## [TiCl<sub>5</sub>(H<sub>2</sub>O)]⁻ dissolved in water, octahedral, singlet
ωB97M-V/SMD//B3LYP-D4 with 12 explicit outer waters results
total intrinsic atomic orbital charge on the outer waters: 0.05 e